InB2P3 (Imm2), (100) surface, 6.8 Å film | PBEsol | electron affinity 4.70 eV
GaAlN2 (P4/mmm), (110) surface, 8.3 Å film | PBE+D3(BJ) | electron affinity 3.30 eV
3R-WS2 (R3m, No. 160), two-dimensional crystal, 2-layer-thick film | HSE06 (remark: doubtful) | electron affinity 3.64 eV
BeGeAs2(11-20) slab (R3m, No. 160), 7.6 Å thin film | LDA | electron affinity 4.97 eV
ordered Sc0.5Al0.5N(110) slab (P4/mmm, No. 123), 4.3 Å thin film | PBE | electron affinity 2.42 eV
LiGaSe2 (I-42d), (110) surface, 6.2 Å film | HSE06@PBE | electron affinity 3.20 eV
chalcopyrite ZnSiP2(110) slab, 3.8 Å thin film | PBEsol | electron affinity 4.38 eV
TaReS4 (Pm, No. 6), two-dimensional crystal, 3-layer-thick film | PBE+D3(BJ) (remark: doubtful) | electron affinity 4.53 eV
zinc-blende AlAs(110) slab, 4.0 Å thin film | HSE06 | electron affinity 3.43 eV [measured: AlAs (F-43m): electron affinity 3.5 eV (approximate value)]
t-HfO2(100) slab, 7.1 Å thin film | r2SCAN | electron affinity 1.78 eV [measured: HfO2 (phase not stated): electron affinity 2.7 eV]
MgHfN2(110) slab (I-42d, No. 122), 5.1 Å thin film | PBE | electron affinity 2.69 eV
rock-salt SnTe(001) slab, 9.4 Å thin film | HSEsol | electron affinity 3.81 eV [measured: SnTe (Fm-3m): electron affinity 4.2 eV (8e+20 carriers per cm³, from Al-Al2O3-SnTe junction, tunnelling)]
In3PSb2 (Imm2), (010) surface, 6.7 Å film | PBEsol | electron affinity 4.54 eV
zinc-blende BP(110) slab, 16.1 Å thin film | PBE | electron affinity 5.11 eV
ordered Sn0.5Ge0.5N(010) slab (Ima2, No. 46), 3.9 Å thin film | PBE0@PBE | electron affinity 3.23 eV
H4SnN2F2 (C2/m, No. 12), two-dimensional crystal, layer count 1 | r²SCAN+D3(BJ) | electron affinity 1.92 eV
GeI2, two-dimensional crystal | HSE06 | electron affinity 3.42 eV
Al4GeO8(001) slab (C2/m, No. 12), 15.1 Å thin film | LDA | electron affinity 4.77 eV
SnSiO4, (010) film, about 9 Å thick ({100} on the underlying tetragonal axes) | PBEsol | electron affinity 5.81 eV
SnBiSbTe4 (R3m, No. 160), two-dimensional crystal, 2-layer-thick film | r²SCAN+rVV10 (remark: doubtful) | electron affinity 4.39 eV
Ca2NH (P-3m1), (10-10) surface, 6.0 Å film | vdW-DF-C09 | electron affinity 0.75 eV
CuPt-ordered AlGaAs2 (R3m), (11-20) surface, 8.0 Å film | PBEsol | electron affinity 4.21 eV
chalcopyrite CuGaSe2(110) slab, 3.9 Å thin film | PBE | electron affinity 3.51 eV [measured: CuGaSe2 (I-42d): electron affinity 4 eV]
A-type La2O3(0001) slab, 18.5 Å thin film | LDA | electron affinity 2.08 eV [measured: La2O3 (P-3m1): electron affinity 1.9 eV]